Calculated properties

r2SCAN run on carbon-doped germanium (Fd-3m) with a substitutional dopant concentration of 2.0×10²⁰ cm⁻³ (0.463 at.%), periodic array of neutral dopants, at the undoped r2SCAN lattice, no spin-orbit coupling, conduction band edge taken at L (remark: not checked against measurements; other states lie between the host-like edges) finished: calculated E_LUMO − E_HOMO of the doped cell over the sampled k-points = 0.239 eV
LAK on r2SCAN geometries run on Si3Ge (P-4m2) at a substitutional Sn doping level of 1.5×10²¹/cm³ (4.17% of Si positions), ordered alloy, periodic array of neutral dopants, site beside 2 Si and 2 Ge, at the undoped r2SCAN lattice, site symmetry mm2, no spin-orbit coupling (remark: not checked against measurements; another form is close in energy, and other methods may prefer it) finished: calculated E_LUMO − E_HOMO of the doped cell over the sampled k-points = 0.832 eV
HSE06 on r2SCAN+rVV10 geometries run on substitutionally doped 2H-MoSe2 (P63/mmc, V on Mo, site fraction 12.5%, N_V = 2.0×10²¹ cm⁻³), bulk layered crystal, periodic array of neutral dopants, at the undoped r2SCAN+rVV10 lattice, no spin-orbit coupling (remark: not checked against measurements; its carriers are neither clearly free nor bound) finished: calculated E_LUMO − E_HOMO of the doped cell over the sampled k-points = 0.108 eV
HSE06 on r2SCAN geometries run on SiGe (space group F-43m) doped with 7.3×10²⁰ cm⁻³ C occupying 3.12% of the Ge sublattice, ordered alloy, periodic array of neutral dopants, at the undoped r2SCAN lattice, no spin-orbit coupling (remark: not checked against measurements; other states lie between the host-like edges) finished: calculated E_LUMO − E_HOMO of the doped cell over the sampled k-points = 0.968 eV
HSE06 on r2SCAN geometries run on β-Ga2O3 (C2/m) with B on 4.17% of the Ga sites (1.6×10²¹ cm⁻³), periodic array of neutral dopants, site beside 4 O, at the undoped r2SCAN lattice, site symmetry m, no spin-orbit coupling (remark: not checked against measurements; another form is close in energy, and other methods may prefer it; other states lie between the host-like edges) finished: calculated E_LUMO − E_HOMO of the doped cell over the sampled k-points = 3.978 eV
TASK on r2SCAN geometries run on In2O3 (space group Ia-3) with 6.25% of the In atoms replaced by Sc (1.9×10²¹ cm⁻³), periodic array of neutral dopants, site beside 6 O, at the undoped r2SCAN lattice, site symmetry 2, no spin-orbit coupling (remark: not checked against measurements; another form is close in energy, and other methods may prefer it) finished: calculated E_LUMO − E_HOMO of the doped cell over the sampled k-points = 2.831 eV
HSE06 on r2SCAN geometries run on 4H polytype of SiC (P6₃mc) with germanium substituted for 6.25% of its silicon atoms (3.0×10²¹ dopants per cm³), periodic array of neutral dopants, site beside 4 C (hexagonal), at the undoped r2SCAN lattice, site symmetry 3m, no spin-orbit coupling (remark: not checked against measurements; another form is close in energy, and other methods may prefer it; other states lie between the host-like edges) finished: calculated E_LUMO − E_HOMO of the doped cell over the sampled k-points = 3.101 eV
HSE06 on r2SCAN geometries run on InP (F-43m) with C on 6.25% of the In sites (1.2×10²¹ cm⁻³), periodic array of neutral dopants, at the undoped r2SCAN+rVV10 lattice, site symmetry 3m, no spin-orbit coupling (remark: not checked against measurements; another form is close in energy, and other methods may prefer it) finished: calculated E_LUMO − E_HOMO of the doped cell over the sampled k-points = 0.448 eV